Computed values

Within rev-vdW-DF2, the reaction Ru(Me-amd)2(CO)2(g) + 10 H2O(g) → Ru(s) + 6 CO2(g) + 4 HCN(g) + 17 H2(g) (Me-amd: N,N'-dimethylacetamidinate) (remark: this method missed its lab check, putting depositions too far uphill) is found to have a ΔE_elec of reaction of 11.59 eV, a reaction free energy at 200 °C with each gas at 1 bar of -1.05 eV, a reaction free energy at 300 °C with each gas at 1 bar of -2.96 eV and a reaction free energy at 400 °C with each gas at 1 bar of -4.91 eV. the reaction Ir(CH2CHCH2)3(g) → Ir(s) + 2 CH2CCH2(g) + 3/2 C2H2(g) + 2 H2(g) was studied in r²SCAN+rVV10//rev-vdW-DF2 (remark: this method missed its lab check, putting depositions too far uphill), where its ΔE_elec of reaction equals 5.94 eV, its reaction free energy at 200 °C with each gas at 1 bar equals 1.93 eV, its reaction free energy at 300 °C with each gas at 1 bar equals 1.24 eV and its reaction free energy at 400 °C with each gas at 1 bar equals 0.54 eV. Within RPBE//rev-vdW-DF2, the reaction Ni(tmeda)Cl2(g) + 3 SiH3N(CH3)2(g) → NiSi2(s) + tmeda(g) + 3 HN(CH3)2(g) + SiCl2(g) + 3 H2(g) (tmeda: tetramethylethylenediamine) (remark: this method missed its lab check, putting depositions too far uphill) is found to have a ΔE_elec of reaction of -0.54 eV, a reaction free energy at 200 °C with each gas at 1 bar of -3.11 eV, a reaction free energy at 300 °C with each gas at 1 bar of -3.63 eV and a reaction free energy at 400 °C with each gas at 1 bar of -4.15 eV. Within optB88-vdW//rev-vdW-DF2, the reaction 2 Zn(C2H5)2(g) + MoO2I2(g) → Mo(s) + 2 Zn(C2H5)I(g) + C2H4(g) + 2 CO(g) + 3 H2(g) (remark: this method missed its lab check, putting depositions too far uphill) is found to have a ΔE_elec of reaction of 3.12 eV, a reaction free energy at 200 °C with each gas at 1 bar of -0.74 eV, a reaction free energy at 300 °C with each gas at 1 bar of -1.40 eV and a reaction free energy at 400 °C with each gas at 1 bar of -2.06 eV. the reaction 11 NiSi2(s) + NiCp2(g) → 12 NiSi(s) + 10 SiC(s) + 5 H2(g) was studied in r²SCAN+rVV10//rev-vdW-DF2 (remark: this method missed its lab check, putting depositions too far uphill), where its ΔE_elec of reaction equals -8.64 eV, its reaction free energy at 200 °C with each gas at 1 bar equals -10.99 eV, its reaction free energy at 300 °C with each gas at 1 bar equals -11.25 eV and its reaction free energy at 400 °C with each gas at 1 bar equals -11.52 eV. the reaction Al(CH3CH(CH2)CH3)3(g) + Co(CH2CHCH2)(CO)3(g) → CoAl(s) + 3 CH3C(CH2)CH3(g) + 3/2 C2H2(g) + 3 CO(g) + 5/2 H2(g) was studied in optB88-vdW//rev-vdW-DF2 (remark: this method missed its lab check, putting depositions too far uphill), where its ΔE_elec of reaction equals 6.81 eV, its reaction free energy at 200 °C with each gas at 1 bar equals 0.44 eV, its reaction free energy at 300 °C with each gas at 1 bar equals -0.69 eV and its reaction free energy at 400 °C with each gas at 1 bar equals -1.83 eV. Within r²SCAN+rVV10//rev-vdW-DF2, the reaction 21 NiSi(s) + NiCp2(g) → 11 Ni2Si(s) + 10 SiC(s) + 5 H2(g) (remark: this method missed its lab check, putting depositions too far uphill) is found to have a ΔE_elec of reaction of -6.18 eV, a reaction free energy at 200 °C with each gas at 1 bar of -8.87 eV, a reaction free energy at 300 °C with each gas at 1 bar of -9.23 eV and a reaction free energy at 400 °C with each gas at 1 bar of -9.57 eV. the reaction RhCp(CO)2(g) + 1/2 H2(g) → Rh(s) + CpH(g) + 2 CO(g) was studied in r²SCAN+rVV10//rev-vdW-DF2 (remark: this method missed its lab check, putting depositions too far uphill), where its ΔE_elec of reaction equals 1.46 eV, its reaction free energy at 200 °C with each gas at 1 bar equals 0.37 eV, its reaction free energy at 300 °C with each gas at 1 bar equals 0.15 eV and its reaction free energy at 400 °C with each gas at 1 bar equals -0.07 eV.